Simulation summary

Crystal; Symmetry; Method; Result
intermetallic Ti2Fe2Zn; Immm; r²SCAN; "V_zz at the Ti nucleus -2.71 ×10²¹ V/m²; asymmetry parameter of the electric field gradient at Ti 0.39; Ti quadrupolar coupling magnitude 16.2 MHz; position of the highest-frequency peak in the titanium NQR spectrum 3.42 MHz; V_zz at the Fe nucleus -5.24 ×10²¹ V/m²; asymmetry parameter of the electric field gradient at Fe 0.67"
intermetallic La2AgZn3; Fmmm; r²SCAN; "V_zz at the Ag nucleus 14.4 ×10²¹ V/m²; asymmetry parameter of the electric field gradient at Ag 0.10"
Fe6CN; R-3; r²SCAN; "V_zz at the Fe nucleus 1.91 ×10²¹ V/m²; asymmetry parameter of the electric field gradient at Fe 0.88; V_zz at the C nucleus -0.10 ×10²¹ V/m²; asymmetry parameter of the electric field gradient at C 0.00; V_zz at the N nucleus -0.77 ×10²¹ V/m²; asymmetry parameter of the electric field gradient at N 0.00"
CaAlCmO4; I4mm; r²SCAN; "V_zz at the Ca nucleus -2.59 ×10²¹ V/m²; asymmetry parameter of the electric field gradient at Ca 0.00; Ca quadrupolar coupling magnitude 2.56 MHz; position of the highest-frequency peak in the calcium NQR spectrum 0.548 MHz; V_zz at the Al nucleus 1.88 ×10²¹ V/m²; asymmetry parameter of the electric field gradient at Al 0.00"
manganese gallium chloride (MnGa2Cl8); Pc; r²SCAN+U+rVV10; "V_zz at the Mn nucleus -0.91 ×10²¹ V/m²; asymmetry parameter of the electric field gradient at Mn 0.14; Mn quadrupolar coupling magnitude 7.26 MHz; position of the highest-frequency peak in the manganese NQR spectrum 2.17 MHz"
calcium copper arsenide (Ca2Cu3As4); Ibam; r²SCAN; "V_zz at the Ca nucleus -0.15 ×10²¹ V/m²; asymmetry parameter of the electric field gradient at Ca 0.34; Ca quadrupolar coupling magnitude 0.148 MHz; position of the highest-frequency peak in the calcium NQR spectrum 0.031 MHz; V_zz at the As nucleus 20.4 ×10²¹ V/m²; asymmetry parameter of the electric field gradient at As 0.10"
cesium indium neptunium bromide (Cs2InNpBr6); Pmmn; r²SCAN+U; "V_zz at the Cs nucleus -2.30 ×10²¹ V/m²; asymmetry parameter of the electric field gradient at Cs 0.84; Cs quadrupolar coupling magnitude 0.191 MHz; position of the highest-frequency peak in the cesium NQR spectrum 0.038 MHz; V_zz at the In nucleus 1.50 ×10²¹ V/m²; asymmetry parameter of the electric field gradient at In 0.68"
KInBrCl; P4mm; r²SCAN+rVV10; "V_zz at the K nucleus -0.46 ×10²¹ V/m²; asymmetry parameter of the electric field gradient at K 0.00; K quadrupolar coupling magnitude 0.667 MHz; position of the highest-frequency peak in the potassium NQR spectrum 0.333 MHz; V_zz at the In nucleus -2.63 ×10²¹ V/m²; asymmetry parameter of the electric field gradient at In 0.00"
LaSeS; P21/c; r²SCAN; "V_zz at the La nucleus -5.83 ×10²¹ V/m²; asymmetry parameter of the electric field gradient at La 0.64; La quadrupolar coupling magnitude 29.1 MHz; position of the highest-frequency peak in the lanthanum NQR spectrum 5.96 MHz; V_zz at the Se nucleus 44.0 ×10²¹ V/m²; asymmetry parameter of the electric field gradient at Se 0.07"
lanthanum zinc germanide (LaZnGe); I4_1md; r²SCAN; "V_zz at the La nucleus -1.20 ×10²¹ V/m²; asymmetry parameter of the electric field gradient at La 0.10; La quadrupolar coupling magnitude 6.00 MHz; position of the highest-frequency peak in the lanthanum NQR spectrum 1.28 MHz; V_zz at the Zn nucleus 2.65 ×10²¹ V/m²; asymmetry parameter of the electric field gradient at Zn 0.26"
intermetallic CrNi9Ga2; P4/mmm; r²SCAN; "V_zz at the Cr nucleus 1.54 ×10²¹ V/m²; asymmetry parameter of the electric field gradient at Cr 0.00; Cr quadrupolar coupling magnitude 5.57 MHz; position of the highest-frequency peak in the chromium NQR spectrum 2.78 MHz; V_zz at the Ga nucleus 0.10 ×10²¹ V/m²; asymmetry parameter of the electric field gradient at Ga 0.00"
intermetallic LaPd2SnBi; P4/nmm; r²SCAN; "V_zz at the La nucleus 1.30 ×10²¹ V/m²; asymmetry parameter of the electric field gradient at La 0.00; La quadrupolar coupling magnitude 6.49 MHz; position of the highest-frequency peak in the lanthanum NQR spectrum 1.39 MHz; V_zz at the Sn nucleus -13.4 ×10²¹ V/m²; asymmetry parameter of the electric field gradient at Sn 0.00"
EuH2MnN; P4/mmm; r²SCAN; "V_zz at the Mn nucleus -6.98 ×10²¹ V/m²; asymmetry parameter of the electric field gradient at Mn 0.03; Mn quadrupolar coupling magnitude 55.7 MHz; position of the highest-frequency peak in the manganese NQR spectrum 16.7 MHz; V_zz at the N nucleus 0.93 ×10²¹ V/m²; asymmetry parameter of the electric field gradient at N 0.00"
SrSc2Se4; Cmcm; r²SCAN+rVV10; "V_zz at the Sr nucleus 4.83 ×10²¹ V/m²; asymmetry parameter of the electric field gradient at Sr 0.13; Sr quadrupolar coupling magnitude 35.6 MHz; position of the highest-frequency peak in the strontium NQR spectrum 5.93 MHz; V_zz at the Sc nucleus -2.52 ×10²¹ V/m²; asymmetry parameter of the electric field gradient at Sc 0.28"
intermetallic ScCr2Pd9; P4/mmm; r²SCAN; "V_zz at the Sc nucleus -0.11 ×10²¹ V/m²; asymmetry parameter of the electric field gradient at Sc 0.00; Sc quadrupolar coupling magnitude 0.598 MHz; position of the highest-frequency peak in the scandium NQR spectrum 0.128 MHz"
intermetallic YGaSn2; I4/mmm; r²SCAN; "V_zz at the Y nucleus -1.37 ×10²¹ V/m²; asymmetry parameter of the electric field gradient at Y 0.00; V_zz at the Ga nucleus 8.92 ×10²¹ V/m²; asymmetry parameter of the electric field gradient at Ga 0.00; Ga quadrupolar coupling magnitude 36.9 MHz; position of the highest-frequency peak in the gallium NQR spectrum 18.4 MHz"
FrHO8P2Zn2; Cmce; r²SCAN; "V_zz at the Fr nucleus -7.60 ×10²¹ V/m²; asymmetry parameter of the electric field gradient at Fr 0.86; V_zz at the Zn nucleus -1.63 ×10²¹ V/m²; asymmetry parameter of the electric field gradient at Zn 0.07; Zn quadrupolar coupling magnitude 4.80 MHz; position of the highest-frequency peak in the zinc NQR spectrum 1.44 MHz"
rubidium beryllium protactinium oxide (Rb3Be2PaO6); P-3m1; r²SCAN; "V_zz at the Be nucleus 1.37 ×10²¹ V/m²; asymmetry parameter of the electric field gradient at Be 0.00; Be quadrupolar coupling magnitude 1.75 MHz; position of the highest-frequency peak in the beryllium NQR spectrum 0.874 MHz; V_zz at the Pa nucleus -6.12 ×10²¹ V/m²; asymmetry parameter of the electric field gradient at Pa 0.00"
Sc5PdPt2; Pbam; r²SCAN; "V_zz at the Pd nucleus -15.5 ×10²¹ V/m²; asymmetry parameter of the electric field gradient at Pd 0.45; Pd quadrupolar coupling magnitude 247 MHz; position of the highest-frequency peak in the palladium NQR spectrum 71.4 MHz"
Ca2Mg; I4/mmm; r²SCAN; "V_zz at the Ca nucleus -0.11 ×10²¹ V/m²; asymmetry parameter of the electric field gradient at Ca 0.00; Ca quadrupolar coupling magnitude 0.110 MHz; position of the highest-frequency peak in the calcium NQR spectrum 0.023 MHz; V_zz at the Mg nucleus 0.09 ×10²¹ V/m²; asymmetry parameter of the electric field gradient at Mg 0.00"
SrAgF6; R-3m; r²SCAN; "V_zz at the F nucleus 21.5 ×10²¹ V/m²; asymmetry parameter of the electric field gradient at F 0.24"
Ge2La5Se2; Cmce; r²SCAN+rVV10; "V_zz at the Ge nucleus 9.05 ×10²¹ V/m²; asymmetry parameter of the electric field gradient at Ge 0.32; Ge quadrupolar coupling magnitude 42.9 MHz; position of the highest-frequency peak in the germanium NQR spectrum 7.09 MHz; V_zz at the Se nucleus -3.02 ×10²¹ V/m²; asymmetry parameter of the electric field gradient at Se 0.64"
O12Rb2Te3U; R-3m; r²SCAN; "V_zz at the Rb nucleus -0.56 ×10²¹ V/m²; asymmetry parameter of the electric field gradient at Rb 0.00; Rb quadrupolar coupling magnitude 1.81 MHz; position of the highest-frequency peak in the rubidium NQR spectrum 0.904 MHz; V_zz at the Te nucleus -10.6 ×10²¹ V/m²; asymmetry parameter of the electric field gradient at Te 0.53"
BaIn2HfF8; P2/m; r²SCAN; "V_zz at the Ba nucleus 6.78 ×10²¹ V/m²; asymmetry parameter of the electric field gradient at Ba 0.66; Ba quadrupolar coupling magnitude 38.7 MHz; position of the highest-frequency peak in the barium NQR spectrum 20.7 MHz; V_zz at the In nucleus 6.46 ×10²¹ V/m²; asymmetry parameter of the electric field gradient at In 0.23"